DFT results

Within r²SCAN, Rh$_4$Pt$_4$In$_2$P [P4/mmm] is found to have a density ρ of 14.27 g/cc, a signed distance to the hull of all other phases (positive above) of 58 meV per atom, an atomization energy per atom of 5.24 eV per atom and a total DOS at the Fermi energy of 0.64 per eV per atom.
CaAl$_2$O(BO$_3$)$_2$ [R32] was studied in r²SCAN, where its density ρ equals 2.41 g/cc, its signed distance to the hull of all other phases (positive above) equals 26 meV per atom and its atomization energy per atom equals 6.51 eV per atom.
W5CoC6 [P-62m] was studied in r²SCAN, where its density ρ equals 14.31 g/cc, its signed distance to the hull of all other phases (positive above) equals 239 meV per atom, its atomization energy per atom equals 7.43 eV per atom and its total DOS at the Fermi energy equals 0.33 per eV per atom.
Within r²SCAN+U, VF$_4$ [Ima2] is found to have a density ρ of 2.35 g/cc and a signed distance to the hull of all other phases (positive above) of 21 meV per atom. When VF4 (hexagonal) is measured, the density is 3150 kg/m³.